Computed values

Compound & Symmetry & Case & Theory & Remark & Result \\
\hline
Cs$_{2}$Ag$_{2}$HfS$_{4}$ & C222 & at a temperature of 300 K & r²SCAN+rVV10 & - & lattice thermal conductivity (k$_{L}$) 0.68 W/(m·K); lattice contribution to thermal conductivity in the isotopically pure limit 0.68 W/(m·K); lattice contribution to the thermal conductivity with 100 nm grains 0.56 W/(m·K); lattice thermal diffusivity 0.50 mm²/s; ρc_v 1.37 MJ/(m³ K); anharmonic linewidth/frequency (heat-capacity-weighted, %) 4.7 \\
Ba$_{2}$MgAsP & Cmc2$_{1}$ & at a temperature of 300 K & r²SCAN+rVV10 & - & a-axis lattice thermal conductivity 3.5 W/(m·K); b-axis lattice thermal conductivity 1.7 W/(m·K); lattice thermal conductivity κ$_{l}$ in the c direction 2.2 W/(m·K) \\
ordered Sr$_{0.25}$Ca$_{0.75}$O & Pm-3m & at a temperature of 300 K & r2SCAN meta-GGA & - & lattice thermal conductivity (k$_{L}$) 11 W/(m·K); lattice contribution to thermal conductivity in the isotopically pure limit 11 W/(m·K); lattice contribution to the thermal conductivity with 100 nm grains 5.9 W/(m·K); lattice thermal diffusivity 4.5 mm²/s; ρc_v 2.43 MJ/(m³ K); anharmonic linewidth/frequency (heat-capacity-weighted, %) 3.0 \\
TeSe$_{2}$ & C2 & at a temperature of 300 K & r²SCAN+rVV10 & - & a-axis lattice thermal conductivity 1.1 W/(m·K); b-axis lattice thermal conductivity 1.6 W/(m·K); lattice thermal conductivity κ$_{l}$ in the c direction 3.6 W/(m·K) \\
MoIr3 & P63/mmc & at 600 K & r2SCAN meta-GGA & metallic, and in good metals electrons carry most of the heat; by r2SCAN, their part is 50 W/(m K) at 300 K; the lattice part leaves out scattering by electrons, so may be too high & a-axis lattice thermal conductivity 6.3 W/(m·K); b-axis lattice thermal conductivity 6.3 W/(m·K); lattice thermal conductivity κ$_{l}$ in the c direction 8.8 W/(m·K) \\
ordered Cd$_{0.5}$Zn$_{0.5}$S & Pmc2$_{1}$ & at a temperature of 300 K & r2SCAN meta-GGA & - & a-axis lattice thermal conductivity 12 W/(m·K); b-axis lattice thermal conductivity 10 W/(m·K); lattice thermal conductivity κ$_{l}$ in the c direction 11 W/(m·K) \\
BaAgN & C2/m & at a temperature of 300 K & r²SCAN+rVV10 & metallic, and in good metals electrons carry most of the heat; the lattice part leaves out scattering by electrons, so may be too high & lattice thermal conductivity (k$_{L}$) 1.2 W/(m·K); lattice contribution to thermal conductivity in the isotopically pure limit 1.2 W/(m·K); lattice contribution to the thermal conductivity with 100 nm grains 0.96 W/(m·K); lattice thermal diffusivity 0.76 mm²/s; ρc_v 1.60 MJ/(m³ K); anharmonic linewidth/frequency (heat-capacity-weighted, %) 4.5 \\
Sr2LuNbO6 & P21/c & at 300 K & r2SCAN meta-GGA & - & a-axis lattice thermal conductivity 3.0 W/(m·K); b-axis lattice thermal conductivity 3.0 W/(m·K); lattice thermal conductivity κ$_{l}$ in the c direction 3.0 W/(m·K) \\
GeSi$_{2}$S$_{6}$ & C2/c & at a temperature of 600 K & r2SCAN meta-GGA & - & lattice thermal conductivity (k$_{L}$) 1.5 W/(m·K); lattice contribution to thermal conductivity in the isotopically pure limit 1.5 W/(m·K); lattice contribution to the thermal conductivity with 100 nm grains 1.2 W/(m·K); lattice thermal diffusivity 0.87 mm²/s; ρc_v 1.72 MJ/(m³ K); anharmonic linewidth/frequency (heat-capacity-weighted, %) 3.7 \\
Mg2SiO4 & P-3m1 & at 600 K & r2SCAN meta-GGA & - & a-axis lattice thermal conductivity 3.4 W/(m·K); b-axis lattice thermal conductivity 3.4 W/(m·K); lattice thermal conductivity κ$_{l}$ in the c direction 7.5 W/(m·K) \\
Na$_{2}$CaVO(PO$_{4}$)$_{2}$ & Pnma & at a temperature of 300 K & r²SCAN+U & - & lattice thermal conductivity (k$_{L}$) 2.4 W/(m·K); lattice contribution to thermal conductivity in the isotopically pure limit 2.4 W/(m·K); lattice contribution to the thermal conductivity with 100 nm grains 2.1 W/(m·K); lattice thermal diffusivity 0.97 mm²/s; ρc_v 2.48 MJ/(m³ K); anharmonic linewidth/frequency (heat-capacity-weighted, %) 2.5 \\
Ba$_{2}$Pt$_{3}$O$_{8}$ & R-3m & at a temperature of 300 K & r2SCAN meta-GGA & - & a-axis lattice thermal conductivity 14 W/(m·K); b-axis lattice thermal conductivity 14 W/(m·K); lattice thermal conductivity κ$_{l}$ in the c direction 8.5 W/(m·K) \\
clinopyroxene CaMgGe$_{2}$O$_{6}$ & - & at a temperature of 300 K & r2SCAN meta-GGA & - & lattice thermal conductivity (k$_{L}$) 4.0 W/(m·K); lattice contribution to thermal conductivity in the isotopically pure limit 4.0 W/(m·K); lattice contribution to the thermal conductivity with 100 nm grains 3.2 W/(m·K); lattice thermal diffusivity 1.6 mm²/s; ρc_v 2.49 MJ/(m³ K); anharmonic linewidth/frequency (heat-capacity-weighted, %) 2.2 \\
Zr$_{5}$Ge$_{4}$ & P4$_{1}$2$_{1}$2 & at a temperature of 300 K & r2SCAN meta-GGA & metallic, and in good metals electrons carry most of the heat; the lattice part leaves out scattering by electrons, so may be too high & lattice thermal conductivity (k$_{L}$) 4.6 W/(m·K); lattice contribution to thermal conductivity in the isotopically pure limit 4.8 W/(m·K); lattice contribution to the thermal conductivity with 100 nm grains 3.1 W/(m·K); lattice thermal diffusivity 2.3 mm²/s; ρc_v 2.01 MJ/(m³ K); anharmonic linewidth/frequency (heat-capacity-weighted, %) 0.50 \\
TbTaO4 & P2/c & at 600 K & r2SCAN meta-GGA & - & lattice thermal conductivity (k$_{L}$) 3.8 W/(m·K); lattice contribution to thermal conductivity in the isotopically pure limit 3.8 W/(m·K); lattice contribution to the thermal conductivity with 100 nm grains 3.0 W/(m·K); lattice thermal diffusivity 1.2 mm²/s; ρc_v 3.10 MJ/(m³ K); anharmonic linewidth/frequency (heat-capacity-weighted, %) 4.1 \\
stannite CuZn$_{2}$InS$_{4}$ & - & at a temperature of 600 K & r2SCAN meta-GGA & - & a-axis lattice thermal conductivity 5.6 W/(m·K); b-axis lattice thermal conductivity 5.6 W/(m·K); lattice thermal conductivity κ$_{l}$ in the c direction 5.6 W/(m·K) \\
post-perovskite calcium ruthenium trioxide & - & at a temperature of 300 K & r2SCAN meta-GGA & - & a-axis lattice thermal conductivity 26 W/(m·K); b-axis lattice thermal conductivity 9.3 W/(m·K); lattice thermal conductivity κ$_{l}$ in the c direction 15 W/(m·K) \\
InGeS3 & P-31m & at 300 K & r²SCAN+rVV10 & - & lattice thermal conductivity (k$_{L}$) 5.4 W/(m·K); lattice contribution to thermal conductivity in the isotopically pure limit 5.4 W/(m·K); lattice contribution to the thermal conductivity with 100 nm grains 3.1 W/(m·K); lattice thermal diffusivity 3.2 mm²/s; ρc_v 1.66 MJ/(m³ K); anharmonic linewidth/frequency (heat-capacity-weighted, %) 2.0 \\
MgCo$_{2}$V$_{2}$O$_{8}$ & C2/m & at a temperature of 300 K & r²SCAN+U & - & a-axis lattice thermal conductivity 7.4 W/(m·K); b-axis lattice thermal conductivity 6.6 W/(m·K); lattice thermal conductivity κ$_{l}$ in the c direction 7.9 W/(m·K) \\
Ba2Mg3H10 & C2/m & at 300 K & r2SCAN meta-GGA & - & a-axis lattice thermal conductivity 4.1 W/(m·K); b-axis lattice thermal conductivity 5.4 W/(m·K); lattice thermal conductivity κ$_{l}$ in the c direction 3.0 W/(m·K) \\
RbCrSe$_{2}$ & R3m & at a temperature of 600 K & r2SCAN meta-GGA & - & lattice thermal conductivity (k$_{L}$) 2.1 W/(m·K); lattice contribution to thermal conductivity in the isotopically pure limit 2.1 W/(m·K); lattice contribution to the thermal conductivity with 100 nm grains 1.7 W/(m·K); lattice thermal diffusivity 1.3 mm²/s; ρc_v 1.64 MJ/(m³ K); anharmonic linewidth/frequency (heat-capacity-weighted, %) 3.0 \\
platinum(II) sulfide & P4$_{2}$/m & at a temperature of 600 K & r2SCAN meta-GGA & - & a-axis lattice thermal conductivity 14 W/(m·K); b-axis lattice thermal conductivity 14 W/(m·K); lattice thermal conductivity κ$_{l}$ in the c direction 13 W/(m·K) \\
lithium manganese borate & P-6 & at a temperature of 600 K & r²SCAN+U & - & a-axis lattice thermal conductivity 3.0 W/(m·K); b-axis lattice thermal conductivity 3.0 W/(m·K); lattice thermal conductivity κ$_{l}$ in the c direction 7.2 W/(m·K) \\
Sr$_{2}$AgF$_{6}$ & Cmce & at a temperature of 300 K & r2SCAN meta-GGA & - & a-axis lattice thermal conductivity 3.0 W/(m·K); b-axis lattice thermal conductivity 3.3 W/(m·K); lattice thermal conductivity κ$_{l}$ in the c direction 3.2 W/(m·K) \\